Computed values

| compound | case | method | result |
|---|---|---|---|
| gaseous GaMe(iPr) | name: isopropyl(methyl)gallium | ωB97M-V//ωB97X-D3(BJ) | Ga 4p share of the orbital emptied by vertical ionization 42 %; C 2p share of the orbital emptied by vertical ionization 21 %; Ga 4s share of the orbital emptied by vertical ionization 21 %; H 1s share of the orbital emptied by vertical ionization 6 %; share of the orbital emptied by vertical ionization that lies outside the free atoms' occupied shells 7 %; root-mean-square radius of the orbital emptied by vertical ionization 2.0 Å |
| gaseous GaMe2(NH3) | name: amminedimethylgallium | ωB97M-V//ωB97X-D3(BJ) | Ga 4p share of the orbital emptied by vertical ionization 45 %; Ga 4s share of the orbital emptied by vertical ionization 22 %; C 2p share of the orbital emptied by vertical ionization 13 %; H 1s share of the orbital emptied by vertical ionization 7 %; share of the orbital emptied by vertical ionization that lies outside the free atoms' occupied shells 8 %; root-mean-square radius of the orbital emptied by vertical ionization 1.9 Å |
| gaseous GaH2(NMe3) | name: dihydrido(trimethylamine)gallium | ωB97M-V//ωB97X-D3(BJ) | Ga 4p share of the orbital emptied by vertical ionization 59 %; Ga 4s share of the orbital emptied by vertical ionization 18 %; H 1s share of the orbital emptied by vertical ionization 14 %; share of the orbital emptied by vertical ionization that lies outside the free atoms' occupied shells 7 %; root-mean-square radius of the orbital emptied by vertical ionization 1.8 Å |